Computed values

HgAsP [R3m, No. 160] was studied in a photodiode's simulation (drift-diffusion, with HSE06's gap and carriers and r²SCAN+rVV10's spectrum), where its bandwidth-efficiency product equals 0.00 GHz.
orthorhombic ZnSiN2 [Pna21] was studied in a photodiode's simulation (drift-diffusion, with HSE06's gap and AMSET on r²SCAN's bands), where its bandwidth-efficiency product equals 0.00 GHz and its quantum efficiency at 248 nm equals 0.00 %.
stannite SnZnAg2S4 was studied in a photodiode's simulation (drift-diffusion, with HSE06's gap and carriers and r²SCAN's spectrum), where its bandwidth-efficiency product equals 0.00 GHz and its quantum efficiency at 980 nm equals 0.00 %.
X2-Y2SiO5 [C2/c] was studied in a photodiode's simulation (drift-diffusion, with HSE06's gap and AMSET on r²SCAN's bands), where its bandwidth-efficiency product equals 0.00 GHz and its quantum efficiency at 193 nm equals 0.00 %.